First-principles data

We ran r2SCAN+D3(BJ) on ZrGeSeTe₃ (Cmc2₁) and found that its hole effective mass (harmonic mean over directions) is 0.518 mₑ.